DFT results

compound & system & functional & E_surf [J m⁻²] \\
\hline
wurtzite mercury(II) telluride(10-10) surface & 4.0 Å thick film & GGA-PBEsol & 0.15 \\